## K3Sr2UTe6 [C2/m]
r2SCAN+rVV10 results
normalized first moment of the occupied Te 5s projected density of states about the VBM: -9.47 eV
tellurium 5p occupation number per atom: 4.9
normalized first moment of the occupied Te 5p projected density of states about the VBM: -1.02 eV

## CuInTiS3 [P21/m]
r2SCAN results
normalized first moment of the occupied Ti 3d projected density of states about the VBM: -3.35 eV
sulfur 3p occupation number per atom: 4.7
normalized first moment of the occupied S 3p projected density of states about the VBM: -3.74 eV

## AgSbS2 [P2/c]
r2SCAN results
normalized first moment of the occupied S 3p projected density of states about the VBM: -3.20 eV

## CsBiMgSe3 [#11]
r2SCAN+rVV10 results
normalized first moment of the occupied Se 4p projected density of states about the VBM: -1.59 eV

## UTeBr3 [P2/c]
r2SCAN+rVV10 results
normalized first moment of the occupied Te 5p projected density of states about the VBM: -1.90 eV
bromine 4p occupation number per atom: 5.2
normalized first moment of the occupied Br 4p projected density of states about the VBM: -3.02 eV

## CsBiMn2I8 [#148]
r2SCAN+U+rVV10 results
normalized first moment of the occupied Mn 3d projected density of states about the VBM: -3.79 eV
iodine 5p occupation number per atom: 5.5
normalized first moment of the occupied I 5p projected density of states about the VBM: -1.65 eV

## Rb2Gd4Ag4S9 [C2/m]
r2SCAN results
normalized first moment of the occupied Gd 4f projected density of states about the VBM: -4.73 eV
sulfur 3p occupation number per atom: 4.9
normalized first moment of the occupied S 3p projected density of states about the VBM: -2.42 eV

## Tl6Fe3Br14 [#1]
r2SCAN+U+rVV10 results
normalized first moment of the occupied Br 4p projected density of states about the VBM: -2.03 eV

## InAlP2S8 [#16]
r2SCAN+rVV10 results
normalized first moment of the occupied S 3p projected density of states about the VBM: -2.43 eV

## K3Na2InBr6 [C2/m]
r2SCAN+rVV10 results
normalized first moment of the occupied Br 4p projected density of states about the VBM: -2.22 eV

## BaGa4Se7 [Pc]
r2SCAN+rVV10 results
normalized first moment of the occupied Se 4p projected density of states about the VBM: -2.09 eV

## NaTlMnCl4 [#11]
r2SCAN+U+rVV10 results
normalized first moment of the occupied Cl 3p projected density of states about the VBM: -2.01 eV

## NaCuUS3 [Cmcm]
r2SCAN results
normalized first moment of the occupied S 3p projected density of states about the VBM: -3.32 eV

## Rb3(B12H12)Cl [R-3m]
r2SCAN results
normalized first moment of the occupied Cl 3p projected density of states about the VBM: -0.17 eV

## YAgTe2 [#156]
r2SCAN+rVV10 results
normalized first moment of the occupied Te 5p projected density of states about the VBM: -2.46 eV

## RbSnGeCl5 [#15]
r2SCAN+rVV10 results
normalized first moment of the occupied Ge 4s projected density of states about the VBM: -6.15 eV
germanium 4p occupation number per atom: 1.6
chlorine 3p occupation number per atom: 5.5
normalized first moment of the occupied Cl 3p projected density of states about the VBM: -2.92 eV

## In4AsP3 [Amm2]
r2SCAN+rVV10 results
normalized first moment of the occupied As 4p projected density of states about the VBM: -2.41 eV
phosphorus 3p occupation number per atom: 3.8
normalized first moment of the occupied P 3p projected density of states about the VBM: -2.69 eV

## Rb2PdWS4 [#70]
r2SCAN+rVV10 results
normalized first moment of the occupied S 3p projected density of states about the VBM: -3.44 eV

## Cu6SnWSe8 [F-43m]
r2SCAN results
normalized first moment of the occupied W 5d projected density of states about the VBM: -4.00 eV
selenium 4p occupation number per atom: 4.6
normalized first moment of the occupied Se 4p projected density of states about the VBM: -3.72 eV

## Ba2MgThS5 [#36]
r2SCAN+rVV10 results
normalized first moment of the occupied S 3p projected density of states about the VBM: -1.35 eV

## InCr3S5 [#12]
r2SCAN results
normalized first moment of the occupied S 3p projected density of states about the VBM: -3.22 eV

## Ag2HgSiSe4 [I-42m]
r2SCAN+rVV10 results
normalized first moment of the occupied Se 4p projected density of states about the VBM: -3.05 eV

## NaCeTeS [#160]
r2SCAN+rVV10 results
normalized first moment of the occupied Te 5p projected density of states about the VBM: -2.15 eV
sulfur 3p occupation number per atom: 4.8
normalized first moment of the occupied S 3p projected density of states about the VBM: -3.20 eV

## Ag2ZnP2S6 [#15]
r2SCAN+rVV10 results
normalized first moment of the occupied S 3p projected density of states about the VBM: -2.90 eV

## KNa2BiCl6 [#146]
r2SCAN+rVV10 results
normalized first moment of the occupied Cl 3p projected density of states about the VBM: -1.33 eV

## Be2Sn2As3P [#5]
r2SCAN results
normalized first moment of the occupied As 4p projected density of states about the VBM: -2.97 eV
phosphorus 3p occupation number per atom: 3.6
normalized first moment of the occupied P 3p projected density of states about the VBM: -3.26 eV

## Cs2BeGeSe4 [#70]
r2SCAN+rVV10 results
normalized first moment of the occupied Se 4p projected density of states about the VBM: -1.72 eV

## Cs2ThBr6 [#164]
r2SCAN+rVV10 results
normalized first moment of the occupied Br 4p projected density of states about the VBM: -1.10 eV

## Tl5Se2Cl [#130]
r2SCAN+rVV10 results
normalized first moment of the occupied Cl 3p projected density of states about the VBM: -3.82 eV

## CsVP2S7 [C2]
r2SCAN results
normalized first moment of the occupied S 3p projected density of states about the VBM: -3.01 eV

## Rb2ThI2Cl4 [#139]
r2SCAN+rVV10 results
normalized first moment of the occupied I 5p projected density of states about the VBM: -0.63 eV
chlorine 3p occupation number per atom: 5.4
normalized first moment of the occupied Cl 3p projected density of states about the VBM: -1.79 eV

## LiTl2CuS2 [Ibam]
r2SCAN+rVV10 results
normalized first moment of the occupied S 3p projected density of states about the VBM: -3.06 eV